hexagonal YSi2, (10-11) surface plane, 15.7-Å-thick slab by DFT (PBEsol) → density of states within about 0.2 eV of the Fermi energy 0.514 states/eV per atom
MgIn3Sn2, (010)-cut slab, thickness ≈ 14 Å, indices referred to the ordered cell, Ga substituted for the outermost Sn by DFT-LDA (remark: doubtful) → density of states within about 0.2 eV of the Fermi energy 0.483 states/eV per atom
tetragonal HfPd5In4 (space group P4/mmm, No. 123), (1 1 0) surface plane, 9.4-Å-thick slab by HISS (remark: doubtful) → density of states within about 0.2 eV of the Fermi energy 0.288 states/eV per atom
orthorhombic CaCu2In (space group Pmma, No. 51), (0 0 1) surface plane, 7.2-Å-thick slab by DFT (PBEsol) → density of states within about 0.2 eV of the Fermi energy 0.693 states/eV per atom
MnCo3B2 (space group Fmm2), (110) surface, 7.2 Å film by HSE06 hybrid DFT → density of states within about 0.2 eV of the Fermi energy 0.102 states/eV per atom, spin polarization near the Fermi level 70.07 %, largest single-site spin moment (m_max) 3.841 μ_B
tetragonal Sr2Pd4As3 (space group I-4m2, No. 119), (1 0 0) surface plane, 4.3-Å-thick slab by HSE06 hybrid DFT (remark: doubtful) → density of states within about 0.2 eV of the Fermi energy 0.544 states/eV per atom
tetragonal Ti2TaNbN4 (space group I4/mmm, No. 139), (1 0 0) surface plane, 8.6-Å-thick slab by HSE06 hybrid DFT → density of states within about 0.2 eV of the Fermi energy 0.366 states/eV per atom
monoclinic TiVO3 (space group P2_1/m, No. 11), (1 0 0) surface plane, 9.1-Å-thick slab by HSE06 hybrid DFT → density of states within about 0.2 eV of the Fermi energy 0.094 states/eV per atom, spin polarization near the Fermi level 30.18 %, largest single-site spin moment (m_max) 2.006 μ_B
tetragonal Nb5Mo3 (space group P4/mmm, No. 123), (1 1 0) surface plane, 4.5-Å-thick slab by r2SCAN meta-GGA → density of states within about 0.2 eV of the Fermi energy 1.332 states/eV per atom
NbSiC2 (space group Pmn21) by MVS → density of states within about 0.2 eV of the Fermi energy 0.431 states/eV per atom
monoclinic Y4CTe2 (space group C2/m, No. 12), (0 0 1) surface plane, 7.3-Å-thick slab by HSE06 hybrid DFT (remark: doubtful: the average over energy may be far from the value at the Fermi level itself, and can even change the other way) → density of states within about 0.2 eV of the Fermi energy 0.478 states/eV per atom
tetragonal Y3AgZn2 (space group P4/mmm, No. 123), (1 0 1) surface plane, 10.1-Å-thick slab by WC → density of states within about 0.2 eV of the Fermi energy 1.024 states/eV per atom
monoclinic NbW4S10 (space group Cm, No. 8), atomically thin sheet, 1-layer-thick film by r2SCAN+D3(BJ) → density of states within about 0.2 eV of the Fermi energy 0.236 states/eV per atom
trigonal Co2GaGe2 (space group P-3m1, No. 164), (0001) surface plane, 9.4-Å-thick slab by WC → density of states within about 0.2 eV of the Fermi energy 0.565 states/eV per atom
cubic TiAl3 by DFT-LDA → density of states within about 0.2 eV of the Fermi energy 0.606 states/eV per atom, average Fermi velocity 5.000 10⁵ m/s
tetragonal Sc2ZrGa2 (space group P4/mbm, No. 127), (1 0 1) surface plane, 12.3-Å-thick slab by HSE06 hybrid DFT (remark: doubtful: the cells may differ in a second way, such as a distortion that only some of them made, so their differences needn't come from the stated change) → density of states within about 0.2 eV of the Fermi energy 0.707 states/eV per atom
tetragonal Ba4InO (space group I4_1/a, No. 88), (0 0 1) surface plane, 13.5-Å-thick slab by r2SCAN+rVV10 → density of states within about 0.2 eV of the Fermi energy 1.032 states/eV per atom
Sc6Sn2O (space group Fm-3m) by DFT-LDA → density of states within about 0.2 eV of the Fermi energy 1.269 states/eV per atom
cubic MgNi2Al (space group Fm-3m, No. 225) by HISS → density of states within about 0.2 eV of the Fermi energy 0.365 states/eV per atom, average Fermi velocity 8.943 10⁵ m/s
tetragonal Y2HfN3 (space group I4/mmm, No. 139), (1 1 0) surface plane, 9.5-Å-thick slab by MS1 → density of states within about 0.2 eV of the Fermi energy 0.196 states/eV per atom
rhombohedral La3Y2 (space group R-3m, No. 166), (0001) surface plane, 14.6-Å-thick slab by HSE06 hybrid DFT → density of states within about 0.2 eV of the Fermi energy 0.956 states/eV per atom
NbMo2Se6 (space group Cm) by rev-vdW-DF2 → density of states within about 0.2 eV of the Fermi energy 0.416 states/eV per atom
tetragonal Zr4VN4 (space group I4/m, No. 87), (1 1 0) surface plane, 9.8-Å-thick slab by rev-vdW-DF2 → density of states within about 0.2 eV of the Fermi energy 0.464 states/eV per atom
cubic PtPdCu2 (space group Fm-3m, No. 225), (1 1 0) surface plane, 6.3-Å-thick slab by MGGAC (remark: doubtful) → density of states within about 0.2 eV of the Fermi energy 1.158 states/eV per atom
tetragonal ScHfZnIn (space group P4mm, No. 99), (1 1 0) surface plane, 6.7-Å-thick slab by optB88-vdW → density of states within about 0.2 eV of the Fermi energy 1.036 states/eV per atom
monoclinic RuCu5 (space group C2/m, No. 12), (1 0 0) surface plane, 15.4-Å-thick slab by DFT (PBEsol) → density of states within about 0.2 eV of the Fermi energy 0.559 states/eV per atom
tetragonal Ni3B (space group I-4, No. 82), (1 0 0) surface plane, 8.3-Å-thick slab by HSE06 hybrid DFT → density of states within about 0.2 eV of the Fermi energy 0.399 states/eV per atom
tetragonal Sc4IrBi2 (space group I4/mcm, No. 140), (1 0 1) surface plane, 12.3-Å-thick slab by DFT-LDA → density of states within about 0.2 eV of the Fermi energy 0.704 states/eV per atom
monoclinic Sc6As2S (space group C2/m, No. 12), (1 1 0) surface plane, 14.1-Å-thick slab by DFT-LDA → density of states within about 0.2 eV of the Fermi energy 1.291 states/eV per atom
CuInSn (space group P4/nmm), (100) surface, 6.7 Å film by DFT-LDA (remark: doubtful) → density of states within about 0.2 eV of the Fermi energy 0.581 states/eV per atom
tetragonal SrIrCoSi2 (space group I-4m2, No. 119), (1 0 0) surface plane, 4.0-Å-thick slab by optB88-vdW → density of states within about 0.2 eV of the Fermi energy 0.929 states/eV per atom
LaAg2Zn2 (space group I4/mmm), (100) surface, 8.5 Å film by HSE12s (remark: doubtful) → density of states within about 0.2 eV of the Fermi energy 0.510 states/eV per atom